DFT results

gas-phase reaction Fe(C6H6)(cod) → Fe(cod) + C6H6, cod: 1,5-cyclooctadiene by a collision-limit estimate on ωB97M(2)//PBE0-D3(BJ) (remark: not checked against measurements; far from the other functionals; a ground state's spin is unsure) => upper bound on log10(k∞/s⁻¹) at 200 °C -26.8, upper bound on log10(k∞/s⁻¹) at 300 °C -18.6, upper bound on log10(k∞/s⁻¹) at 400 °C -12.8
gas-phase reaction BiMe2Br → BiMe2 + Br by a collision-limit estimate on PBE0-D3(BJ) (remark: not checked against measurements) => upper bound on log10(k∞/s⁻¹) at 200 °C -14.8, upper bound on log10(k∞/s⁻¹) at 300 °C -9.4, upper bound on log10(k∞/s⁻¹) at 400 °C -5.6
gas-phase reaction GeH3(OSiMe3) → GeH3 + OSiMe3 by a collision-limit estimate on ωB97M-V//PBE0-D3(BJ) (remark: not checked against measurements) => upper bound on log10(k∞/s⁻¹) at 200 °C -28.9, upper bound on log10(k∞/s⁻¹) at 300 °C -20.7, upper bound on log10(k∞/s⁻¹) at 400 °C -14.9
the gas-phase reaction [InH2(NEtMe)]2 → 2 InH2(NEtMe) by a collision-limit estimate on CCSD(T)//PBE0-D3(BJ) (remark: not checked against measurements) => upper bound on log10(k∞/s⁻¹) at 200 °C -3.0, upper bound on log10(k∞/s⁻¹) at 300 °C 1.0, upper bound on log10(k∞/s⁻¹) at 400 °C 3.8